Calculated properties

LAK on r²SCAN geometries gives an O atom (bonded to 1 In, 1 Ga and 1 Zn; 2.65 Å from the defect) at interstitial H (charge -1; as H on metal; nearest metals Ga at 1.8 Å, In at 2.0 Å, Zn at 2.3 Å, Ga at 2.9 Å and In at 3.2 Å) in InGaZnO4 in the amorphous phase (remark: such values missed their lab check; a learned potential made the glass; usually not the lowest form at this charge; includes a lasting rearrangement of the glass) an oxygen-17 quadrupolar coupling C_Q of 5.10 MHz.